Simulation summary

We ran PET-OMAD-S (machine-learned potential) on P replacing As (7-fold site) in ZrAs₂ (zirconium diarsenide) (Pnma) (1/16 substitution) and found that its substitution energy E_sub is -0.1 eV. When IrRu₂Nb (P4/mmm) is calculated with DFT-PBEsol, the unit-cell parameter a is 3.863 angstrom and the c is 3.854 angstrom. We ran MACE-MPA-0 (machine-learned potential) on InSc₅N₆ (P3̄m1) and found that its bulk modulus is 184 GPa. When Sb replacing Ge in α-cristobalite germanium dioxide (P4₁2₁2) (1/8 substitution) is calculated with SevenNet-l3i5 (machine-learned potential), the substitution energy E_sub is 2.0 eV. We ran DFT-PBE on the (112̄0) face of AgPt (P6̄m2) (t_film = 8.4 Å) and found that its surface energy is 1.4 J m⁻². We ran DFT (LDA) on the (001) face of VTa₂ (Fmmm) (t_film = 6.6 Å) (remark: doubtful: it includes the strain energy of another functional's geometry) and found that its surface energy is 2.8 J m⁻². We ran MACE-MPA-0 (machine-learned potential) on AlInAsSb (P3m1) and found that its cell volume per atom is 30 Å³ per atom. When a neutral Cd monovacancy in defect chalcopyrite cadmium gallium telluride (relative to the pure elements, supercell of 35 atoms) is calculated with PET-OMat-S (machine-learned potential), the formation enthalpy is 2.0 eV. When In replacing Si (site 1 of 2) in ZrHfSi₂O₈ (I4̄) (1/4 substitution) is calculated with DFT-PBEsol, the net spin magnetic moment per cell is 0.999 μB and the largest local spin magnetic moment μ_spin is 0.102 μB. When F replacing O in monteponite (cadmium oxide) (1/16 substitution) is calculated with PBE+D3 (remark: doubtful), the substitution energy E_sub is -1.4 eV. When a neutral Pb vacancy in PbGe (F-43m) (32-atom cell, Pb-rich) is calculated with vdW-DF-cx (remark: doubtful: it includes the strain energy of another functional's geometry), the formation enthalpy is 1.5 eV. When a (10-10) film of RhBi (about 7 Å thick, with Zn for the outermost Bi) is calculated with DFT-PBE (remark: doubtful), the electronic DOS in a window of about ±0.2 eV centered on the Fermi energy is 0.523 states/eV per atom. When a film, in (111) orientation, of Ni₃Mn (ca. 8 Å thick, outermost nickel exchanged for palladium) is calculated with DFT-PBEsol, the electronic DOS in a window of about ±0.2 eV centered on the Fermi energy is 1.086 states/eV per atom, the spin polarization near EF is -16.28 % and the largest local spin magnetic moment μ_spin is 3.378 μB. We ran DFT-r2SCAN on BiRh₂ (Fm3̄m) and found that its unit-cell parameter a is 6.165 angstrom. We ran SevenNet-0 (machine-learned potential) on the (110) face of Heusler SnMgNi₂ (t_film = 6.5 Å) and found that its surface energy is 0.9 J m⁻². We ran DFT-r2SCAN on P replacing O in Ti₂N₂O (Cmc2₁) (1/6 substitution) and found that its unit-cell parameter a is 10.24 angstrom, its lattice parameter b is 5.992 angstrom, its c is 5.433 angstrom, its mean dopant–neighbour distance over the 2 closest atoms is 2.391 angstrom and its per-atom volume change ΔV/V0 is 1.497 %.